[ωB97M-V/C-PCM//B3LYP-D4] process SiF2(NHSiH3)2 + H2O → SiH3(NH2) + SiF2(OH)(NHSiH3) in the aqueous phase, purely implicit solvation in pure water, undissociated molecules at 1 M (remark: checked against only a few measurements): change in Gibbs energy on reaction at 25 °C = -38.8 kJ/mol
[r2SCAN-D4/SMD//B3LYP-D4] process H2O + Si(OH)2(OSiH3)2 → SiH3(OH) + Si(OH)3(OSiH3) in the aqueous phase, purely implicit solvation in pure water, undissociated molecules at 1 M (remark: checked against only a few measurements): change in Gibbs energy on reaction at 25 °C = 5.2 kJ/mol
[PBE0-D3(BJ)/SMD//B3LYP-D4] HF + Ta(O)(OH)2(NHTa(O)(OH)2) → Ta(O)(OH)2(NH2) + Ta(O)F(OH)2 (in water), purely implicit solvation in pure water, undissociated molecules at 1 M (remark: checked against only a few measurements; the continuum hydrates HF too weakly): change in Gibbs energy on reaction at 25 °C = -73.9 kJ/mol
[ωB97M-V/C-PCM//B3LYP-D4] H2O + Hf(OH)3(NHHf(OH)3) → Hf(OH)3(NH2) + Hf(OH)4 (in water), purely implicit solvation in pure water, undissociated molecules at 1 M (remark: checked against only a few measurements): change in Gibbs energy on reaction at 25 °C = -39.7 kJ/mol
[PBE0-D3(BJ)/SMD//B3LYP-D4] the aqueous reaction SiH2F(GeH3) + H2O2 → H2O + SiHF(OH)(GeH3), undissociated molecules at 1 mol/L in pure water, no explicit solvent (remark: checked against only a few measurements): change in Gibbs energy on reaction at 25 °C = -433.1 kJ/mol
[PBE0-D3(BJ)/SMD//B3LYP-D4] HBr + Sn(OH)2(CH3)(OSn(OH)2(CH3)) → SnBr(OH)2(CH3) + Sn(OH)3(CH3) (in water), purely implicit solvation in pure water, undissociated molecules at 1 M (remark: checked against only a few measurements): change in Gibbs energy on reaction at 25 °C = -91.1 kJ/mol
[DLPNO-CCSD(T)/CBS//B3LYP-D4 plus ωB97M-V/SMD solvation] HF + Zr(OH)3(NHZr(OH)3) → Zr(OH)3(NH2) + ZrF(OH)3 (in water), purely implicit solvation in pure water, undissociated molecules at 1 M (remark: checked against only a few measurements; the continuum hydrates HF too weakly): change in Gibbs energy on reaction at 25 °C = -128.6 kJ/mol
[ωB97M-V/C-PCM//B3LYP-D4] HBr + Sn(OH)3(OSn(OH)3) → SnBr(OH)3 + Sn(OH)4 (in water), purely implicit solvation in pure water, undissociated molecules at 1 M (remark: checked against only a few measurements): change in Gibbs energy on reaction at 25 °C = -72.2 kJ/mol
[ωB97M-V/C-PCM//B3LYP-D4] aqueous reaction SiF3(Si(SiH3)3) + H2O2 → SiF3(OSi(SiH3)3) + H2O, purely implicit solvation in pure water, undissociated molecules at 1 M (remark: checked against only a few measurements): change in Gibbs energy on reaction at 25 °C = -499.6 kJ/mol
[ωB97M-V/SMD//B3LYP-D4] the aqueous reaction H3PO4 + In(OH)2(OGa(OH)2(H2O))(H2O) → P(O)(OH)2(OGa(OH)2(H2O)) + In(OH)3(H2O), undissociated molecules at 1 mol/L in pure water, no explicit solvent (remark: checked against only a few measurements): change in Gibbs energy on reaction at 25 °C = -2.7 kJ/mol, electronic energy change of the reaction = 11.9 kJ/mol
[LC-ωPBE-D3(BJ)/SMD//B3LYP-D4] aqueous reaction HOOCCOOH + Ga(OH)2(OGa(OH)2(H2O))(H2O) → Ga(OH)2(OC(O)(C(O)(OH)))(H2O) + Ga(OH)3(H2O), purely implicit solvation in pure water, undissociated molecules at 1 M (remark: checked against only a few measurements): change in Gibbs energy on reaction at 25 °C = 16.6 kJ/mol
[ωB97M-V/C-PCM//B3LYP-D4] the aqueous reaction H2O + [P(O)2(OH)(OP(O)(OH)2)]⁻ → H3PO4 + [P(O)2(OH)2]⁻, undissociated molecules at 1 mol/L in pure water, no explicit solvent (remark: checked against only a few measurements): change in Gibbs energy on reaction at 25 °C = 8.9 kJ/mol